Computed values

1. amorphous In-Zn oxide (In:Zn = 1:2), nearest metal to an H on metal at interstitial H (charge -1): r2SCAN ΔSCF (remark: not checked against measurements; a learned potential made the glass; without the cell's charged background, about 0.2 eV higher per unit of positive charge; some sites may ionize in a larger cell; some sites aren't minima in HSE06; some sites include a lasting rearrangement of the glass; most sites probably have a lower form) core-level Zn 2p binding-energy shift (relative to its element's mean in the defect-free film, mean over 24 sites where that is Zn) 0.05 eV, core-level Zn 2p binding-energy shift (relative to its element's mean in the defect-free film, lowest of 24 sites where that is Zn) -0.35 eV, core-level Zn 2p binding-energy shift (relative to its element's mean in the defect-free film, highest of 24 sites where that is Zn) 0.46 eV, core-level Zn 2p binding-energy shift (relative to its element's mean in the defect-free film, mean over the 15 sites where it's bonded to 3 O and 1 H) 0.10 eV, core-level Zn 2p binding-energy shift (relative to its element's mean in the defect-free film, mean over the 9 sites where it's bonded to 4 O and 1 H) -0.04 eV
2. amorphous In-Zn oxide (In:Zn = 1:5), nearest metal to an H on metal at an O vacancy holding one H (charge +1): LAK ΔSCF on r2SCAN geometries (remark: not checked against measurements; a learned potential made the glass; without the cell's charged background, about 0.2 eV higher per unit of positive charge; some sites include a lasting rearrangement of the glass) core-level Zn 2p binding-energy shift (relative to its element's mean in the defect-free film, mean over 18 sites where that is Zn) 0.28 eV, core-level Zn 2p binding-energy shift (relative to its element's mean in the defect-free film, lowest of 18 sites where that is Zn) -0.08 eV, core-level Zn 2p binding-energy shift (relative to its element's mean in the defect-free film, highest of 18 sites where that is Zn) 0.66 eV
3. amorphous gallium-zinc oxide (1:2 Ga:Zn), Zn atom (neighbours O at 1.87, 1.98, 1.99 and 2.22 Å; nearest metal Zn at 2.72 Å; 3.55 Å from the defect) at interstitial H (charge +1; as a hydroxyl; nearest metals Zn at 2.4 Å, Zn at 2.5 Å, Zn at 2.6 Å, Zn at 3.2 Å and Zn at 3.2 Å): HSE06 ΔSCF on r2SCAN geometries (remark: not checked against measurements; a learned potential made the glass; without the cell's charged background, about 0.2 eV higher per unit of positive charge) core-level Zn 2p binding-energy shift (relative to its element's mean in the defect-free film) 0.62 eV
4. amorphous gallium-zinc oxide (1:5 Ga:Zn), Zn atom (with a share of the trapped electrons; neighbours O at 2.05, 2.08, 2.18 and 2.42 Å; nearest metal Zn at 2.65 Å; 1.62 Å from the defect) at an O vacancy with one H 2.4 Å away (charge -1; as H on metal; the missing O was bonded to 4 Zn; the metals nearest to the vacant site are Zn at 1.6 Å, Zn at 1.6 Å, Zn at 1.8 Å, Zn at 2.3 Å and Zn at 3.2 Å): r2SCAN ΔSCF (remark: not checked against measurements; a learned potential made the glass; the structure isn't a minimum in HSE06; it may ionize in a larger cell; metals trap two of the electrons, and in HSE06 such forms are almost never as stable as charge +1; without the cell's charged background, about 0.2 eV higher per unit of positive charge) core-level Zn 2p binding-energy shift (relative to its element's mean in the defect-free film) -0.17 eV